Au₂AgAl (space group I4/mmm, tetragonal); DFT (r2SCAN); Au 5d contribution to N(E_F) in states per eV per Au atom 0.075; Ag 4d contribution to N(E_F) in states per eV per Ag atom 0.055; Al 3p contribution to N(E_F) in states per eV per Al atom 0.37
BaCa₂Au (space group Immm, orthorhombic); DFT (r2SCAN); Ba 5d contribution to N(E_F) in states per eV per Ba atom 1.06; Ca 3d contribution to N(E_F) in states per eV per Ca atom 0.61; Au 5d contribution to N(E_F) in states per eV per Au atom 0.047
La2AuAl3 (space group P63/mmc); DFT (r2SCAN); La 5d contribution to N(E_F) in states per eV per La atom 0.65; La 4f contribution to N(E_F) in states per eV per La atom 0.074; Au 5d contribution to N(E_F) in states per eV per Au atom 0.095; Al 3p contribution to N(E_F) in states per eV per Al atom 0.23
Pt₂Zn (space group P2/m, monoclinic); DFT (r2SCAN); Pt 5d contribution to N(E_F) in states per eV per Pt atom 0.56; Zn 3d contribution to N(E_F) in states per eV per Zn atom 0.009